Calculated properties

With r2SCAN+rVV10, we obtain for VLi17CsSb5S24 [P1] a ΔE_f of -1.01 eV atom⁻¹.
With r2SCAN, we obtain for AlCoAc [C2/m] a ΔE_f of -0.19 eV atom⁻¹.
With r2SCAN+U, we obtain for Li2Ni2S3O12 [Cc] a ΔE_f of -1.73 eV atom⁻¹.
As measured, WSm6O12 (phase not stated) has a formation enthalpy of -6508.6 kJ/mol. With r2SCAN, we obtain for WSm6O12 [R-3] a ΔE_f of -3.53 eV atom⁻¹.